{"compound": "elementary step Ir(CH₃C(O)CC(CH₃)O)(CO)₂* → Ir(CO)₂* + CH₃C(O)CC(CH₃)O* over the Ir(111) slab", "method": "harmonic transition-state theory on r2SCAN+rVV10//rev-vdW-DF2", "remark": "the same calculation in rev-vdW-DF2 missed its lab check on barriers", "decadic logarithm of the forward rate coefficient in s⁻¹ at 200 °C": 8.4, "decadic logarithm of the forward rate coefficient in s⁻¹ at 300 °C": 9.3, "decadic logarithm of the forward rate coefficient in s⁻¹ at 400 °C": 10.0, "300 °C reverse rate constant per site at unit coverages, log10(k/s⁻¹)": 9.3}
{"compound": "loss of one O atom from adsorbed OC(O)CC(O)CF₂O to the Cu(111) surface, leaving CF₂C(O)CC(O)O* and O*", "method": "harmonic transition-state theory on r2SCAN+rVV10//rev-vdW-DF2", "remark": "the same calculation in rev-vdW-DF2 missed its lab check on barriers", "decadic logarithm of the forward rate coefficient in s⁻¹ at 200 °C": -2.6, "decadic logarithm of the forward rate coefficient in s⁻¹ at 300 °C": 0.1, "decadic logarithm of the forward rate coefficient in s⁻¹ at 400 °C": 2.1, "300 °C reverse rate constant per site at unit coverages, log10(k/s⁻¹)": 10.3}
{"compound": "step in which adsorbed RhCl(CO)₂ and adsorbed AlCl₃ react to give adsorbed AlCl₄ and adsorbed Rh(CO)₂ on Al/Rh-terminated RhAl(110)", "method": "harmonic transition-state theory on RPBE//rev-vdW-DF2", "remark": "a lower path, on which other bonds change too, may exist; only an estimate, as no saddle converged", "lg(kf/s⁻¹) at 200 °C, site-normalised, unit coverages": 11.3, "lg(kf/s⁻¹) at 300 °C, site-normalised, unit coverages": 11.7, "lg(kf/s⁻¹) at 400 °C, site-normalised, unit coverages": 12.0, "300 °C reverse rate constant per site at unit coverages, log10(k/s⁻¹)": 7.6}
{"compound": "loss of one H atom from adsorbed CH₃C(CH₂)CHC(CH₃)CH₂O to the Ru(0001) surface, leaving CH₃C(CH)CHC(CH₃)CH₂O* and H*", "method": "harmonic transition-state theory on rev-vdW-DF2", "remark": "this method missed its lab check on barriers", "decadic logarithm of the forward rate coefficient in s⁻¹ at 200 °C": 10.5, "decadic logarithm of the forward rate coefficient in s⁻¹ at 300 °C": 11.0, "decadic logarithm of the forward rate coefficient in s⁻¹ at 400 °C": 11.4, "300 °C reverse rate constant per site at unit coverages, log10(k/s⁻¹)": 5.4}
{"compound": "Al(CH₃)Cl₂* dissociation into AlCl₂* and CH₃* on Rh(111)", "method": "harmonic transition-state theory on rev-vdW-DF2", "remark": "this method missed its lab check on barriers", "decadic logarithm of the forward rate coefficient in s⁻¹ at 200 °C": 11.2, "decadic logarithm of the forward rate coefficient in s⁻¹ at 300 °C": 11.3, "decadic logarithm of the forward rate coefficient in s⁻¹ at 400 °C": 11.4, "300 °C reverse rate constant per site at unit coverages, log10(k/s⁻¹)": 10.0, "log10 γ at 300 °C, γ = reaction probability per gas-surface collision": 0.0}
{"compound": "dissociation of adsorbed BH₃ into adsorbed BH₂ and H on (CH₃)₃CN-precovered Mo(110) (2.9 (CH₃)₃CN per nm²)", "system": "1.75 nm² surface supercell", "method": "harmonic transition-state theory on r2SCAN+rVV10//rev-vdW-DF2", "remark": "the same calculation in rev-vdW-DF2 missed its lab check on clean surfaces' barriers; the barrier may be too high, as the path starts above the reactants' lowest state", "decadic logarithm of the forward rate coefficient in s⁻¹ at 200 °C": 9.5, "decadic logarithm of the forward rate coefficient in s⁻¹ at 300 °C": 10.3, "decadic logarithm of the forward rate coefficient in s⁻¹ at 400 °C": 10.8, "300 °C reverse rate constant per site at unit coverages, log10(k/s⁻¹)": 6.0}
{"compound": "CH₃OH* dissociation to CH₃* + OH* over the Ru/Si-terminated CsCl-type RuSi(110) slab", "method": "harmonic transition-state theory on rev-vdW-DF2", "remark": "this method missed its lab check on barriers", "decadic logarithm of the forward rate coefficient in s⁻¹ at 200 °C": -0.1, "decadic logarithm of the forward rate coefficient in s⁻¹ at 300 °C": 2.5, "decadic logarithm of the forward rate coefficient in s⁻¹ at 400 °C": 4.3, "300 °C reverse rate constant per site at unit coverages, log10(k/s⁻¹)": -2.1, "log10 γ at 300 °C, γ = reaction probability per gas-surface collision": -8.9}
{"compound": "the reaction Mo(N(CH3)2)3(NH2)* → Mo(N(CH3)2)3(NH)* + H* on Mo/N-terminated β-Mo2N(001)", "method": "harmonic transition-state theory on RPBE//rev-vdW-DF2", "decadic logarithm of the forward rate coefficient in s⁻¹ at 200 °C": 4.9, "decadic logarithm of the forward rate coefficient in s⁻¹ at 300 °C": 6.3, "decadic logarithm of the forward rate coefficient in s⁻¹ at 400 °C": 7.3, "300 °C reverse rate constant per site at unit coverages, log10(k/s⁻¹)": 0.7}